V3Se2 (I4/mmm) was studied in rVV10, where its volume equals 17.1 Å³/atom. Within DFT (PBEsol), ordered Cs0.5Na0.5YSe2 (P-6m2) is found to have a static dielectric constant of 13.6. Mg2ZnHgS4 (P-42m) was studied in DFT (PBEsol), where its elastic Debye temperature equals 263.7 K. Within DFT (r2SCAN), AgTeF6 (Fm-3m) ((111) biaxial strain, ε = +1.6%) (remark: without LO-TO splitting) is found to have a highest zone-center phonon frequency of 460 cm-1. Rb2NaInI4 (P2/m) ((100) biaxial strain, ε = -0.75%) was studied in r2SCAN+D3(BJ)-ATM, where its theoretical band gap equals 3.10 eV. Within PBEsol+D3(BJ), Mg2Zn3S2SeTe2 (Cm) is found to have an energy of mixing from Zn5S2SeTe2 and Mg5S2SeTe2 in the Cm structure of 18.80 meV/atom. ordered Ca2Pd2Zn0.5Cd0.5 (C2/m) was studied in MS0, where its theoretical band gap equals 0.00 eV. ordered Mg0.5Zn0.5S0.75Te0.25 (Cmmm) was studied in DFT (PBEsol) (remark: without LO-TO splitting), where its highest zone-center phonon frequency equals 292 cm-1. Ba3Hf3Sb5P (Cm) was studied in optPBE-vdW, where its formation energy equals -0.83 eV/atom. Within hybrid DFT (HSE06), BNbO4 (I-4) (at the lattice parameters of BVO4) is found to have a theoretical smallest direct gap of 6.180 eV. CoPt8 (I4/mmm) (under 15 GPa) was studied in hybrid DFT (HSE06), where its volume equals 14.2 Å³/atom. Within rVV10, HfVBr6 (P-31m) is found to have a bulk modulus of 17 GPa. aluminum monosulfide (P6_3/mmc) (under 3 GPa) was studied in DFT-LDA (remark: without LO-TO splitting), where its highest zone-center phonon frequency equals 524 cm-1. Rb2AgTlI4 (P2/m) was studied in WC (remark: doubtful), where its hole mass (harmonic mean over directions) equals 1.367 m_e. NbW3 (Immm) (under 2 GPa) was studied in DFT (r2SCAN), where its volume equals 16.2 Å³/atom. Within hybrid DFT (HSE06), Ca3Cd2Al (P4/mmm) (remark: doubtful: it includes the strain energy of another functional's geometry) is found to have a formation energy of -0.27 eV/atom. In2TaAsO8 (Cmmm) was studied in DFT (r2SCAN), where its formation energy equals -1.98 eV/atom. Within rev-vdW-DF2, B5Al2P4As3 (R3m) is found to have a density of states within about 0.4 eV of the Fermi level of 0.096 states/eV per atom. Within DFT-LDA, SnSeTe (P-3m1) ((0001) biaxial strain, ε = -3%) is found to have a volume of 26.2 Å³/atom. Within hybrid DFT (HSE06), WAl5 (P6_322) is found to have a density of states within about 0.4 eV of the Fermi level of 0.146 states/eV per atom. ZrPtGe (F-43m) was studied in DFT (PBEsol), where its static dielectric constant equals 20.8. Within AM05, ordered Mg0.5Hg0.5Si0.5Ge0.5As2 (I-4) is found to have a volume of 24.4 Å³/atom. Within DFT (PBEsol), Nb2PdSi2 (Immm) (+0.75% uniaxial strain along [100]) is found to have a density of states within about 0.2 eV of the Fermi level of 0.335 states/eV per atom, an energy relative to the unstrained cell of 0.577 meV/atom and a uniaxial stress, positive in tension of 1.733 GPa. Within DFT (r2SCAN), ordered AuInTe1.5Se0.5 (P1) (remark: doubtful) is found to have a static dielectric constant of 14.2.